Simulation summary

At the transition-state theory on ωB97M(2)//PBE0-D3(BJ) with Lindemann falloff level, the gas-phase reaction Al(CH3)Cl2 → AlCl + CH3Cl (remark: the same calculation in ωB97M-V missed its lab check on main-group rates; the program warned about an electronic state) shows a log10 of the rate constant in s⁻¹ (300 °C, in 100 Pa of N2) of -26.1. According to rev-vdW-DF2, RuCl2(CO) adsorbed on Ru(0001) precovered with 9.8 O per nm² (1.02 nm² cell) (remark: the layer rearranges into a higher form than its reference, and a lower one may exist) has a net Bader charge on the adsorbate of -0.15 e, a work function change on adsorption of -0.42 eV and a highest harmonic wavenumber of the adsorbate of 1988 cm-1. At the ωB97M-V/SMD//B3LYP-D4 with no outer waters level, the aqueous conversion of [Cd(C3H2O4)(H2O)6] (distorted capped trigonal prismatic, singlet, ligand bound by 1 carboxyl O) to [Cd(C3H2O4)(H2O)3] (trigonal bipyramidal, singlet, ligand bound by 2 carboxyl O) (balanced by liquid water; ligand, in any protonation state: malonate) (remark: not checked against measurements) shows a standard Gibbs energy change at 25 °C of -15.4 kJ/mol. According to ωB97M-V//ωB97X-D3(BJ), gas-phase bond cleavage in OsH2⁻ yielding OsH + H⁻ (remark: not checked against measurements) has a dissociation energy at 0 K of 3.40 eV.